Calculated properties

Sc$_{4}$Rh$_{8}$Zn$_{2}$AlGa (space group I4/mmm) / DFT-r2SCAN / density ρ 8.602 g cm⁻³ / mean distance to the closest neighbouring atom 2.668 angstrom / lattice constant a 6.183 angstrom / c-axis length 12.43 angstrom / mean bond length between the Al site and its 14 nearest neighbours 2.848 angstrom
TiNb$_{2}$Pb (space group P4$_{2}$/mmc) / DFT-PBEsol / V/N 18.5 Å3/atom
TlMnBr3 (space group Pm-3m) / DFT-r2SCAN / calculated E$_{gap}$ 3.31 eV
AuScO$_{2}$ (space group R$\bar{3}$m) / TASK / calculated E$_{gap}$ 2.78 eV
Na$_{2}$Ta$_{2}$Se$_{3}$S (space group P3m1) / DFT-PBEsol / minimum optical phonon frequency ω$_{min}$ at the Γ point (imaginary modes negative) 34.95 cm-1
Au$_{2}$CuAlTe$_{4}$ (space group Aem2), under 1 GPa / DFT-r2SCAN / V/N 28.1 Å3/atom
Sb$_{2}$O$_{3}$ (space group C2/m) / HSE06+D3 / calculated E$_{gap}$ 2.10 eV; vs lab value: Sb2O3 (senarmontite, Fd-3m): band gap 4.2 eV
COS (space group R3m), under 1 GPa / DFT (LDA) / V/N 16.6 Å3/atom
Fe3Pt (space group P4/mmm) / DFT-PBEsol / formation energy per atom -0.04 eV per atom
Mg2ZnGeO4 (space group C2/m) / MS2 (remark: doubtful: it includes the strain energy of another functional's geometry) / formation energy per atom -1.79 eV per atom
Al3SiCP2N (space group Pm), Pm order with 46% unlike pairs / WC / electronic density of states near the Fermi level (within about 0.4 eV) 0.055 states/eV per atom
Hf$_{5}$Ru (space group P4/mmm), fixed Nb$_{5}$Ru cell / DFT-r2SCAN / electronic density of states near the Fermi level (within about 0.2 eV) 1.174 states/eV per atom
SrMnSO$_{6}$ (space group P312) / SCAN+rVV10 / direction-averaged hole mass m$_{h}$ (harmonic mean) 2.211 m_0 / highest spin magnetic moment among all atomic sites 2.679 μ_B
Na$_{2}$O (space group Fd$\bar{3}$m), biaxially strained by +2% in the (111) plane / r2SCAN0 / calculated lowest direct bandgap 3.186 eV / ΔE vs. the undeformed cell 2.515 meV atom⁻¹ / half-trace of the in-plane stress tensor (compression negative) 0.462 GPa
CuC$_{2}$N$_{3}$ (space group Pnma), under 12 GPa / r2SCAN0 / calculated E$_{gap}$ 4.01 eV
Sr$_{2}$Y$_{2}$O$_{5}$ (space group P4/mmm) / MS2 (remark: doubtful: it includes the strain energy of another functional's geometry) / formation energy per atom -3.17 eV per atom